{"formula": "COH* dissociation into OH* and C* on the Si/Ti-terminated Ti₅Si₃(0001) surface", "xc": "harmonic transition-state theory on optB88-vdW//rev-vdW-DF2", "remark": "the same calculation in rev-vdW-DF2 missed its lab check on barriers; the program warned about an electronic state; its magnetic state may differ from rev-vdW-DF2's", "log10 of the forward rate constant in s⁻¹ (200 °C)": 8.8, "log10 of the forward rate constant in s⁻¹ (300 °C)": 9.6, "log10 of the forward rate constant in s⁻¹ (400 °C)": 10.1, "log10 of the backward rate constant in s⁻¹ (300 °C, per site at unit coverages)": -11.8}
{"formula": "the reaction Ru(EtCp)2* → Ru(EtCp)* + (EtCp)* on Ru(0001) precovered with 7.5 NH per nm²", "case": "1.59 nm² cell", "xc": "harmonic transition-state theory on r²SCAN+rVV10//rev-vdW-DF2", "remark": "the same calculation in rev-vdW-DF2 missed its lab check on clean surfaces' barriers; a lower path, on which other bonds change too, may exist; the path may rise further; only an estimate, as no saddle converged; may be too fast, as any rise to the separated fragments isn't counted", "log10 of the forward rate constant in s⁻¹ (200 °C)": -7.6, "log10 of the forward rate constant in s⁻¹ (300 °C)": -3.8, "log10 of the forward rate constant in s⁻¹ (400 °C)": -1.2, "log10 of the reaction probability per collision from the gas (300 °C, if the layer doesn't block it)": -10.7}